Calculated properties

Na2PuSe3 (C2/m)
functional: r²SCAN+rVV10
hole mass along the b-axis: 0.80 m_0
effective hole mass parallel to a: 6.3 m_0

KBiTeO6 (P312)
functional: r2SCAN meta-GGA
in-plane (ab) hole effective mass: 8.7 m_0
c-axis hole effective mass: 23 m_0

As2 Be1 (C2/c)
functional: r2SCAN meta-GGA
m* of holes at 2° from the normal to (100): 0.24 m_0
hole mass along the b-axis: 0.25 m_0
m_h at 2° to [001]: 0.34 m_0

Na3AlSe3 (P21/c)
functional: r²SCAN+rVV10
hole effective mass at 15° from [10−1]: 1.4 m_0
hole effective mass at 26° from [101]: 2.7 m_0
hole mass along the b-axis: 4.9 m_0

Mn2 Ni1 O6 (P-31m)
functional: r²SCAN+U+rVV10
in-plane (ab) hole effective mass: 2.6 m_0
c-axis hole effective mass: 4.2 m_0

C8H10FN3O5 (P21)
functional: r²SCAN+rVV10
hole mass along the b-axis: 14 m_0
hole effective mass at 10° from [101]: 14 m_0
hole effective mass at 27° from [10−1]: 20 m_0

Ca2 Ga2 O9 Sn2 (Pbcn)
functional: r2SCAN meta-GGA
effective hole mass parallel to a: 2.3 m_0
hole mass along the b-axis: 5.0 m_0
c-axis hole effective mass: 11 m_0

O2 S2 Sr2 Zr1 (I4/mmm)
functional: r2SCAN meta-GGA
in-plane (ab) hole effective mass: 1.0 m_0
c-axis hole effective mass: 0.69 m_0

Cr1 N4 Y2 (P21/m)
functional: r2SCAN meta-GGA
hole mass along the b-axis: 0.73 m_0
m_h* (4° from a): 3.1 m_0
hole effective mass at 4° from the c* axis: 4.7 m_0

F4 V1 (Pbam)
functional: r²SCAN+U+rVV10
c-axis hole effective mass: 2.8 m_0

N4 Rb1 Tc1 Th1 (P21/m)
functional: r2SCAN meta-GGA
m_h* (4° from a): 3.4 m_0
hole mass along the b-axis: 4.7 m_0
hole effective mass at 4° from the c* axis: 27 m_0

Cl4 Cu1 Pu1 (C2/c)
functional: r²SCAN+rVV10
hole effective mass at 3° from [101]: 15 m_0

C13H13Cl2CuN3OS (P-1)
functional: r²SCAN+rVV10
hole effective mass at 3° from [110]: 8.2 m_0
hole effective mass at 5° from the c* axis: 40 m_0

Sr2IrNbO6 (C2/m)
functional: r2SCAN meta-GGA
c-axis hole effective mass: 1.7 m_0
hole mass along the b-axis: 1.8 m_0
hole effective mass perpendicular to the bc plane: 4.0 m_0

Na2CdPdCl6 (P1)
functional: r²SCAN+rVV10
hole effective mass at 17° from the c* axis: 1.5 m_0
hole effective mass at 7° from [111]: 5.2 m_0
hole effective mass at 10° from [1−10]: 7.1 m_0

C20H14Co (P-1)
functional: r²SCAN+rVV10
m_h* (5° from a): 34 m_0

Cu2 Mn3 O8 (C2/m)
functional: r²SCAN+U
m* of holes at 4° from the normal to (100): 5.4 m_0
hole mass along the b-axis: 8.1 m_0
m_h at 4° to [001]: 9.2 m_0

C6 Cs2 Fe1 N6 Na1 (P21/c)
functional: r2SCAN meta-GGA
hole effective mass at 5° from the c* axis: 14 m_0
hole mass along the b-axis: 19 m_0
m_h* (5° from a): 28 m_0

Ho1 Na2 Pm1 S4 (P2/m)
functional: r2SCAN meta-GGA
effective hole mass parallel to a: 1.0 m_0
hole mass along the b-axis: 1.0 m_0
out-of-plane hole effective mass (⊥ ab): 1.7 m_0

Ba3 Cr1 O9 Ti2 (C2/m)
functional: r²SCAN+U
hole effective mass at 2° from [10−1]: 3.3 m_0
hole mass along the b-axis: 6.0 m_0
hole effective mass at 17° from [101]: 7.7 m_0

Bi1 Cs1 Ge1 S4 (P21/c)
functional: r²SCAN+rVV10
hole mass along the b-axis: 1.3 m_0
m_h* (5° from a): 3.2 m_0
hole effective mass at 5° from the c* axis: 7.0 m_0

Cs1 Nb1 S4 Sr1 (P21/m)
functional: r²SCAN+rVV10
hole mass along the b-axis: 0.60 m_0
m_h* (2° from a): 4.7 m_0
hole effective mass at 2° from the c* axis: 17 m_0

In1 Mn1 O3 (P63cm)
functional: r²SCAN+U
in-plane (ab) hole effective mass: 5.6 m_0
c-axis hole effective mass: 38 m_0

KLiPu2O4 (Cmcm)
functional: r2SCAN meta-GGA
effective hole mass parallel to a: 5.7 m_0